Calculated properties

rev-vdW-DF2 predicts that an ordered monolayer of the thiol C8H18S (R-SH → RS* + ½ H2, R = octyl) on clean W(110) (3.54 molecules per nm², 1 per cell) has an average number of bonds formed with the substrate of 3 per molecule. LAK on r2SCAN geometries gives an In atom (neighbours O at 2.11, 2.14, 2.25, 2.30 and 2.47 Å; H at 1.84 Å; nearest metal In at 3.15 Å; 1.84 Å from the defect) at an O vacancy with one H 2.1 Å away (charge -1; as H on metal; the missing O was bonded to 3 In and 1 Zn; the metals nearest to the vacant site are Zn at 1.7 Å, In at 1.7 Å, In at 2.1 Å, In at 2.6 Å and Zn at 3.6 Å) in amorphous InGaZnO_x (In/Ga/Zn molar ratio 2/1/2) (remark: such values missed their lab check, which had only other elements; a learned potential made the glass; it may ionize in a larger cell; metals trap two of the electrons, and in HSE06 such forms are almost never as stable as charge +1) a ¹¹⁵In quadrupolar coupling constant C_Q of -314 MHz and an asymmetry parameter η of the electric field gradient tensor of 0.83. ωB97M-V/SMD//B3LYP-D4 predicts that the NH3-promoted aqueous-phase hydrolysis of the Ge-Si linkage in the Ge(SiH3)2(OH)-SiH3 cluster representing SiGe (3 further explicit waters, etchant at 1 mol/L, associative path) (remark: this method missed its lab check; in ωB97M-V/SMD it lies below a neighboring minimum, so is no barrier from that side) has a first transition-state free energy with respect to infinitely separated reactants (germanium–oxygen bond formation and hydrogen transfer, 25 °C) of 44.0 kJ/mol. r²SCAN predicts that the Mg(Rh) defect in Rh1 Si1 (Pnma) has a Bader charge on Mg of 1.62 e, a local magnetic moment on Mg of 0 Bohr magnetons, a V_rel of 5.8 Å^3, a d_min(Mg-Si) of 2.52 Å and a d_min(Mg-Rh) of 2.76 Å.